Formula  Space group  Case  Functional  EA [eV]
Si2N2O (110) surface  Cmc2_1, #36  14.1 Å film  GGA-PBE  2.8
LiAlF4  -  (110) film, about 9 Å thick, with Cl for the outermost F  HSE06@PBE  2.5
NaBiSSe (11-20) surface  R3m, #160  6.1 Å film  AM05  3.7
ZrTiO4 (100) surface  I-4m2, #119  5.8 Å film  HSE03  3.6